Simulation summary

- TaSn2/4H-SiC(0001) interface: r2SCAN interfacial energy γ 1.64 J/m²